[vdW-DF-C09] MnHg2Ga2 (Fmmm), on the lattice of MnHg2Sn2: density of states within about 0.2 eV of the Fermi level = 0.479 states/eV per atom, spin polarisation near the Fermi level = -52.81 %, largest spin moment on one atom = 1.789 μB
[PBEsol] PtNi2IrGe2Si2 (Pm): density of states within about 0.2 eV of the Fermi level = 0.261 states/eV per atom
[r²SCAN+D3(BJ)] NbWO4 (Cmmm): density of states within about 0.2 eV of the Fermi level = 0.488 states/eV per atom
[PBEsol] GeInSbS4 (I-4m2), fixed GeBiSbS4 cell (remark: doubtful): density of states within about 0.2 eV of the Fermi level = 0.094 states/eV per atom
[PBE+D4] Ga2NP (P3m1): density of states within about 0.2 eV of the Fermi level = 0.081 states/eV per atom
[LDA] famatinite-type Cu3AsSe4: density of states within about 0.2 eV of the Fermi level = 0.310 states/eV per atom
[PBE] TaHfMoC3 (P3m1): density of states within about 0.2 eV of the Fermi level = 0.411 states/eV per atom
[LDA] IrCoSi2 (Pmc21): density of states within about 0.2 eV of the Fermi level = 0.345 states/eV per atom